Simulation summary

orthorhombic CuErSrS3 (No. 63) by r²SCAN => electron mass (along a) 0.37 m_e, electron mass (along b) 0.86 m_e, electron mass (along c) 0.99 m_e
monoclinic C16H12BClN2 (No. 4) by r2SCAN+rVV10 => electron mass (along a) 1.9 m_e, electron mass (along b) 7.0 m_e, electron mass (normal to the ab plane) 19 m_e
rhombohedral UMgBa3S6 (No. 167) by r2SCAN+rVV10 => electron mass (in the ab plane) 14 m_e, electron mass (along c) 8.0 m_e
AgPbF4 (I4/mcm) by r²SCAN => electron mass (in the ab plane) 3.9 m_e, electron mass (along c) 2.0 m_e
monoclinic MgPtCm2O6 (No. 14) by r²SCAN => electron mass (along b) 1.8 m_e, electron mass (at 14° from the normal to the ab plane) 3.1 m_e, electron mass (at 14° from a) 3.8 m_e
K4Ta2O7 (C2/m) by r²SCAN => electron mass (along b) 0.55 m_e, electron mass (at 22° from [101]) 0.58 m_e, electron mass (along [10−1]) 0.65 m_e
brüggenite (Ca(IO3)2·H2O) by r²SCAN => electron mass (at 9° from c) 2.6 m_e, electron mass (along b) 4.0 m_e, electron mass (at 9° from the normal to the bc plane) 9.7 m_e
monoclinic HfMgNa2S4 (No. 10) by r²SCAN => electron mass (along b) 0.26 m_e, electron mass (along [101]) 0.94 m_e, electron mass (at 4° from [10−1]) 20 m_e
monoclinic RuZn2La3Sr3O12 (No. 8) by r²SCAN => electron mass (at 2° from a) 5.7 m_e, electron mass (at 2° from the normal to the ab plane) 25 m_e, electron mass (along b) 26 m_e
tetragonal copper iodide (No. 129) by r2SCAN+rVV10 => electron mass (in the ab plane) 0.23 m_e, electron mass (along c) 0.25 m_e; vs measured: CuI (F-43m): electron mass 0.3 m_e (from emission band temperature shift, exciton-electron collision emission); CuI (γ, zincblende, F-43m): electron mass 0.3 m_e
TlCdMnCl5 (C2/c) by r2SCAN+U+rVV10 => electron mass (at 8° from c) 0.86 m_e, electron mass (at 8° from the normal to the bc plane) 3.0 m_e, electron mass (along b) 4.6 m_e
natrolite (Na2Al2Si3O10·2H2O) by r²SCAN => electron mass (along c) 0.52 m_e, electron mass (along a) 0.53 m_e, electron mass (along b) 0.53 m_e
monoclinic BeP (No. 12) by r²SCAN => electron mass (along b) 0.37 m_e, electron mass (at 17° from a) 0.38 m_e, electron mass (at 17° from the normal to the ab plane) 0.44 m_e
tetragonal Al2GeS (No. 122) by r²SCAN => electron mass (in the ab plane) 0.43 m_e, electron mass (along c) 0.33 m_e
monoclinic Ti3Ba2O8 (No. 12) by r²SCAN => electron mass (along b) 1.4 m_e, electron mass (at 9° from c) 5.8 m_e, electron mass (at 9° from the normal to the bc plane) 22 m_e
orthorhombic PuY2LaO8 (No. 65) by r²SCAN => electron mass (along c) 14 m_e, electron mass (along b) 33 m_e, electron mass (along a) 43 m_e
triclinic C18H16B2F8N4 (No. 2) by r2SCAN+rVV10 => electron mass (at 20° from [10−1]) 3.0 m_e, electron mass (at 15° from [101]) 8.2 m_e, electron mass (at 9° from the normal to the ac plane) 32 m_e
tetragonal MoCu2Se4 (No. 111) by r2SCAN+rVV10 => electron mass (in the ab plane) 1.4 m_e, electron mass (along c) 0.70 m_e
trigonal Mn2Tl3LiCl8 (No. 164) by r2SCAN+U+rVV10 => electron mass (in the ab plane) 1.5 m_e, electron mass (along c) 0.82 m_e
monoclinic Ag3SiF7 (No. 8) by r²SCAN => electron mass (along b) 0.59 m_e, electron mass (at 5° from a) 0.60 m_e, electron mass (at 5° from the normal to the ab plane) 0.68 m_e
monoclinic C19H19NO (No. 9) by r2SCAN+rVV10 => electron mass (at 18° from c) 2.0 m_e, electron mass (along b) 2.9 m_e, electron mass (at 18° from the normal to the bc plane) 5.8 m_e
monoclinic C7H2N4O4 (No. 14) by r2SCAN+rVV10 => electron mass (at 10° from c) 1.6 m_e, electron mass (along b) 4.2 m_e, electron mass (at 10° from the normal to the bc plane) 6.7 m_e
tetragonal PbFr2Cl4 (No. 139) by r2SCAN+rVV10 => electron mass (in the ab plane) 0.28 m_e, electron mass (along c) 3.9 m_e
triclinic C20H20Cl4CuN14 (No. 2) by r2SCAN+rVV10 => electron mass (along a) 6.8 m_e
monoclinic potassium hexacyanoferrate(III) by r²SCAN => electron mass (at 18° from a) 20 m_e, electron mass (along b) 27 m_e, electron mass (at 18° from the normal to the ab plane) 33 m_e
La2PdInO6 (P21/c) by r²SCAN => electron mass (along b) 1.4 m_e, electron mass (at 6° from the normal to the bc plane) 1.8 m_e, electron mass (at 6° from c) 2.5 m_e
monoclinic ordered Cs0.5Rb1.5NpS3 (No. 12) by r2SCAN+rVV10 => electron mass (at 12° from [101]) 23 m_e
triclinic C36H26S4 (No. 2) by r2SCAN+rVV10 => electron mass (at 7° from b) 0.75 m_e, electron mass (at 11° from the normal to the bc plane) 2.9 m_e
monoclinic SnBiTlS3 (No. 11) by r2SCAN+rVV10 => electron mass (along b) 0.19 m_e, electron mass (at 9° from [10−1]) 0.21 m_e, electron mass (at 18° from [101]) 0.32 m_e
orthorhombic Al5As2PSe3 (No. 25) by r²SCAN => electron mass (along a) 0.33 m_e, electron mass (along c) 0.40 m_e, electron mass (along b) 0.74 m_e
Na3Sr2MoO6 (C2/m) by r2SCAN+U => electron mass (along [101]) 3.2 m_e, electron mass (along b) 8.2 m_e, electron mass (at 2° from [10−1]) 13 m_e
trigonal NbKRbCl6 (No. 163) by r2SCAN+rVV10 => electron mass (in the ab plane) 14 m_e, electron mass (along c) 12 m_e